DFT results

Calculations on the reaction Co(Me-amd)2* → Co(CH3NC(CH3)NCH2)(Me-amd)* + H* on Co/Si-terminated CoSi(100) precovered with 2.6 Me-amd per nm² (1.56 nm² cell, Me-amd: N,N'-dimethylacetamidinate) with harmonic transition-state theory on RPBE//rev-vdW-DF2 (remark: the surface itself rearranges; the layer rearranges into a higher form than its reference, and a lower one may exist; any barrier to entering the layer is left out; may be too fast, as any rise to the separated fragments isn't counted) yield a log10 of the reaction probability per collision from the gas (300 °C, if the layer doesn't block it) of -50.0.
Calculations on the dissociation of adsorbed HI into adsorbed H and I on Ru(0001) with 6.9 preadsorbed Cl atoms per nm² (surface cell area 1.02 nm²) with harmonic transition-state theory on optB88-vdW//rev-vdW-DF2 (remark: the same calculation in rev-vdW-DF2 missed its lab check on clean surfaces' barriers; any barrier to entering the layer is left out) yield a log10 of the reaction probability per collision from the gas (300 °C, if the layer doesn't block it) of -1.3.
Calculations on the reaction Ti(N(CH3)2)3(Cp)* → Ti(N(CH3)2)3* + (Cp)* on Si-terminated C54-TiSi2(111) precovered with 17.6 Ti per nm² (surface cell area 1.82 nm²) with harmonic transition-state theory on rev-vdW-DF2 (remark: this method missed its lab check on clean surfaces' barriers; the program warned about an electronic state; may be too fast, as any rise to the separated fragments isn't counted) yield a log10 of the reaction probability per collision from the gas (300 °C) of 0.0.
Calculations on the reaction SiH3Cl* → SiH3* + Cl* on Ni/Si-terminated NiSi(111) precovered with 1.9 Me-amd per nm² (1.54 nm² cell, Me-amd: N,N'-dimethylacetamidinate) with harmonic transition-state theory on rev-vdW-DF2 (remark: this method missed its lab check on clean surfaces' barriers; the saddle has no imaginary mode on a rigid slab; the layer rearranges into a higher form than its reference, and a lower one may exist; the search may have missed a lower arrangement of the layer; a lower path, on which other bonds change too, may exist; the barrier may be too low, as DFT didn't follow the whole path; getting through the layer probably has a higher barrier) yield a log10 of the reaction probability per collision from the gas (300 °C, if the layer doesn't block it) of -4.3.
With harmonic transition-state theory on optB88-vdW//rev-vdW-DF2, we obtain for the dissociation of adsorbed Ir(CH₂CHCH₂)₃ into adsorbed Ir(CH₂CHCH₂)₂(CH₂CCH₂) and H on O-precovered Ir(111) (7.4 O atoms per nm²) (surface cell area 1.61 nm²) (remark: the same calculation in rev-vdW-DF2 missed its lab check on clean surfaces' barriers; the barrier may be far too high, as the path may not begin at the reactant's lowest pose; any barrier to entering the layer is left out; may be too fast, as any rise to the separated fragments isn't counted) a log10 of the reaction probability per collision from the gas (300 °C, if the layer doesn't block it) of 0.0.
With harmonic transition-state theory on rev-vdW-DF2, we obtain for *RhCl(PF₃)₂ → *Rh(PF₃)₂ + *Cl on CH₃*-precovered Rh(111), 6.4 CH₃* nm⁻² (surface cell area 1.57 nm²) (remark: this method missed its lab check on clean surfaces' barriers; the saddle has no imaginary mode on a rigid slab; any barrier to entering the layer is left out; may be too fast, as any rise to the separated fragments isn't counted) a log10 of the reaction probability per collision from the gas (300 °C, if the layer doesn't block it) of 0.0.
Calculations on the reaction Si2H6* → SiH3SiH2* + H* on Si-terminated CoSi2(111) precovered with 1.8 PF3 per nm² (1.12 nm² cell) with harmonic transition-state theory on r²SCAN+rVV10//rev-vdW-DF2 (remark: the same calculation in rev-vdW-DF2 missed its lab check on clean surfaces' barriers; the barrier may be far too high, as the top wasn't joined to the reactant; any barrier to entering the layer is left out; no saddle, as the path falls straight to the products) yield a log10 of the reaction probability per collision from the gas (300 °C, if the layer doesn't block it) of -0.9.
Calculations on the reaction Mo(PhMe)2* → Mo(cyclo[C(CH2)CHCHCHCHCH])(PhMe)* + H* on Mo(110) precovered with 9.1 CO per nm² (surface cell area 1.75 nm²) with harmonic transition-state theory on optB88-vdW//rev-vdW-DF2 (remark: the same calculation in rev-vdW-DF2 missed its lab check on clean surfaces' barriers; any barrier to entering the layer is left out; may be too fast, as any rise to the separated fragments isn't counted) yield a log10 of the reaction probability per collision from the gas (300 °C, if the layer doesn't block it) of 0.0.
With harmonic transition-state theory on r²SCAN+rVV10//rev-vdW-DF2, we obtain for the elementary step Al(C₂H₅)₃* → Al(C₂H₅)₂* + C₂H₅* over the Al termination of Al₃Ti(110) in the presence of preadsorbed bromine (7.1 atoms/nm²) (surface cell area 1.4 nm²) (remark: the same calculation in rev-vdW-DF2 missed its lab check on clean surfaces' barriers; the layer has a lower arrangement that the search missed; the surface itself rearranges; the search may have missed a lower arrangement of the layer; may include a further rebuilding of the surface; only an estimate, as no saddle converged; may be too fast, as any rise to the separated fragments isn't counted) a log10 of the reaction probability per collision from the gas (300 °C, if the layer doesn't block it) of -12.5.
With harmonic transition-state theory on rev-vdW-DF2, we obtain for SiClF₃* → SiF₃* + Cl* on F-precovered, Si-terminated tetragonal WSi₂(112) (9.6 F/nm²) (surface cell area 1.24 nm²) (remark: this method missed its lab check on clean surfaces' barriers; the barrier may be too high, as the path starts above the reactants' lowest state; the surface itself rearranges; the layer rearranges into a higher form than its reference, and a lower one may exist; may include a further rebuilding of the surface) a log10 of the reaction probability per collision from the gas (300 °C, if the layer doesn't block it) of -21.0.
Calculations on the reaction SiH2I2* → SiH2I* + I* on Si-terminated PtSi(011) (axes b < a < c) precovered with 4.4 PF3 per nm² (surface cell area 1.58 nm²) with harmonic transition-state theory on optB88-vdW//rev-vdW-DF2 (remark: the same calculation in rev-vdW-DF2 missed its lab check on clean surfaces' barriers; the layer has a lower arrangement that the search missed; the surface itself rearranges; the layer rearranges into a higher form than its reference, and a lower one may exist; the search may have missed a lower arrangement of the layer; any barrier to entering the layer is left out) yield a log10 of the reaction probability per collision from the gas (300 °C, if the layer doesn't block it) of -3.9.
With harmonic transition-state theory on rev-vdW-DF2, we obtain for the reaction ScCp2Cl* → Sc(cyclo[CCHCHCHCH])CpCl* + H* on Al/Sc-terminated Al3Sc(111) precovered with 15.3 Al per nm² (2.03 nm² cell) (remark: this method missed its lab check on clean surfaces' barriers; the surface itself rearranges; may be too fast, as any rise to the separated fragments isn't counted) a log10 of the reaction probability per collision from the gas (300 °C) of -1.7.
Calculations on the reaction Si₂H₆* → SiH₃SiH₂* + H* on Si-terminated TaSi₂(101̄2) precovered with 7.9 CH₃O per nm² (surface cell area 1.53 nm²) with harmonic transition-state theory on r²SCAN+rVV10//rev-vdW-DF2 (remark: the same calculation in rev-vdW-DF2 missed its lab check on clean surfaces' barriers; the layer has a lower arrangement that the search missed; the surface itself rearranges; counts from the reactant's rearranged layer; the top may be too high, as its layer is in a higher form than the reactant's; the search may have missed a lower arrangement of the layer; may include a further rebuilding of the surface; the barrier may be far too high, as the top wasn't joined to the reactant; any barrier to entering the layer is left out; no saddle, as the path falls straight to the products) yield a log10 of the reaction probability per collision from the gas (300 °C, if the layer doesn't block it) of -7.2.
With harmonic transition-state theory on rev-vdW-DF2, we obtain for the reaction SiH3Cl* → SiH3* + Cl* on Si-terminated tetragonal MoSi2(112) precovered with 5.6 I per nm² (1.24 nm² cell) (remark: this method missed its lab check on clean surfaces' barriers; the barrier may be too high, as the path starts above the reactants' lowest state; the surface itself rearranges; the layer rearranges into a higher form than its reference, and a lower one may exist; the search may have missed a lower arrangement of the layer) a log10 of the reaction probability per collision from the gas (300 °C, if the layer doesn't block it) of -14.8.
With harmonic transition-state theory on optB88-vdW//rev-vdW-DF2, we obtain for Al(CH₃)₂Cl* → Al(CH₃)Cl* + CH₃* on Al-terminated RuAl(100) with 1.9 PF₃ nm⁻² preadsorbed (surface cell area 1.07 nm²) (remark: the same calculation in rev-vdW-DF2 missed its lab check on clean surfaces' barriers; the surface itself rearranges; may be too fast, as any rise to the separated fragments isn't counted) a log10 of the reaction probability per collision from the gas (300 °C, if the layer doesn't block it) of 0.0.
With harmonic transition-state theory on RPBE//rev-vdW-DF2, we obtain for the decomposition of AlH(CH₃)₂* to AlH(CH₃)* + CH₃* on Cp-covered Al/Ni-terminated NiAl(110) at 2.4 Cp/nm² (surface cell area 1.64 nm²) (remark: the search may have missed a lower arrangement of the layer; any barrier to entering the layer is left out) a log10 of the reaction probability per collision from the gas (300 °C, if the layer doesn't block it) of -6.8.